Sc₂OI₃ (C2/m); r²SCAN + spin-orbit coupling; valence-band spin splitting 0.00 meV; linear spin-splitting coefficient for holes 0.00 eV Å; spin-orbit-induced spin splitting in the conduction band 0.00 meV; spin-splitting strength α in the conduction band 0.00 eV Å
BaSr2LaPd (P4/mmm); DFT-r2SCAN; bare plasma frequency ωpl 2.12 eV; Fermi-surface rms average of vF 3.20 ×10⁵ m/s; ρ0λ product 36.3 ×10⁻¹⁶ Ω m²; smallest intraband plasma frequency 1.97 eV; highest plasma frequency ωp in any direction 2.40 eV; product of resistivity and electron mean free path along the most favourable axis 27.2 ×10⁻¹⁶ Ω m²